First-principles data

Calculations on H_i in low-density a-InGaZnO4 (ρ = 5.24 g/cm³) (168-atom cell, configuration 2, Fermi energy at the conduction band edge, ½H2 reference) with HISS (remark: a learned potential made the glass; not checked against measurements) yield a formation energy at the most stable site (charge +1) of -0.40 eV, a formation energy at the most stable site (charge -1, counting only the hydride at -1) of 0.34 eV and a formation energy at the most stable site (charge -1, as a hydroxyl beside two trapped electrons) of -0.13 eV.